First-principles data

[r2SCAN+rVV10] monolayer MoS2, after adsorbing 8.6 H per nm², 1.40 nm² cell (remark: a rebuilt layer, which a real surface needn't reach; from a provisional projection): mean ICOHP of the intact back bonds to S before the modification (surface Mo bonded to 2 H of the added atoms) = -3.46 eV, mean ICOHP of the intact back bonds to S after the modification (surface Mo bonded to 2 H of the added atoms) = -3.23 eV